Computed values

HISS+SOC predicts that BaPb2Ag3O6 [C2/m, No. 12] has a computed band gap of 0.00 eV.
r²SCAN gives CdTiN2 [I-42d] a lowest optical phonon at the zone centre (negative if imaginary) of 108.0 cm⁻¹.
optPBE-vdW predicts that HgP2 [R3m, No. 160] (remark: without LO-TO splitting) has a highest zone-center phonon of 509 cm⁻¹.
HSE06+D3 predicts that C4H4Cl2 [P-1, No. 2] (at 6 gigapascals) has a computed smallest direct gap of 2.868 eV and a hole mass (harmonic mean over directions) of 1.620 m_e.
PET-OMAD-S (machine-learned potential) predicts that Pt2Ge2TeSe [P21] (-1% uniaxial strain along [010]) has an energy relative to the unstrained cell of 1.098 meV/atom and a uniaxial stress, positive in tension of -1.816 GPa.
SCAN gives Mg2MnWO6 [P21/c, No. 14] (collinear AFM, moments changing sign from one (001) plane to the next) a computed band gap of 0.85 eV.
SevenNet-l3i5 (machine-learned potential) gives PbZn5S4Te2 [R3, No. 146] a lowest optical phonon at the zone centre (negative if imaginary) of 42.85 cm⁻¹.
HISS gives PuPt3 [P4/mmm, No. 123] (remark: not the ground state) a density of states within about 0.4 eV of the Fermi level of 0.545 states/eV per atom and a largest spin moment on one atom of 4.172 μB.
GGA-PBEsol gives NaGeBiTe3 [P3m1, No. 156] ([0001] axis strained uniaxially by -1%) a volume of 29.7 Å³ per atom.
GGA-PBEsol gives TiW2Mo4Al [R3m, No. 160] (R3m configuration, 75% heteroatomic pairs) a density of states within about 0.4 eV of the Fermi level of 0.820 states/eV per atom and an energy relative to the R-3m order with 100% unlike pairs of 6.010 meV/atom.
v2-sregTM predicts that V2CSb [P63/mmc, No. 194] (biaxially strained by +4.5% in the (0001) plane, cell otherwise fixed) has a density of states within about 0.2 eV of the Fermi level of 0.943 states/eV per atom.
GGA-PBEsol gives Nb4GaC2As [P-6m2, No. 187] a formation energy of -0.68 eV per atom.
SevenNet-0+D3(BJ) (machine-learned potential) gives C5H9I4Hg2NO2 [P1, No. 1] a lowest optical phonon at the zone centre (negative if imaginary) of 16.62 cm⁻¹.
r²SCAN gives KNbO3 [P4mm, No. 99] (+2% equibiaxial strain in (110)) (remark: doubtful) an electron effective mass of 0.44 electron masses.
r²SCAN predicts that CsTlRuF6 [F-43m] (remark: doubtful: the average over energy may be far from the value at the Fermi level itself, and can even change the other way) has a density of states within about 0.2 eV of the Fermi level of 0.911 states/eV per atom.
r²SCAN gives CsScTe2 [Ama2] (remark: doubtful) an electron effective mass of 2.08 electron masses.